r²SCAN gives NaAgYInI6 in R3, No. 146 (+2% (0001) biaxial strain) a theoretical minimum direct band gap of 2.764 eV.
TASK predicts that Y2AlN3 in Immm, No. 71 (+1.6% (010) biaxial strain) has a theoretical minimum direct band gap of 2.107 eV.
r²SCAN gives Na3MoO3F3 in R3, No. 146 a theoretical minimum direct band gap of 4.613 eV.
r²SCAN gives Na2Ga2O2SSe in Pm, No. 6 (-2% (001) biaxial strain) a theoretical minimum direct band gap of 2.972 eV.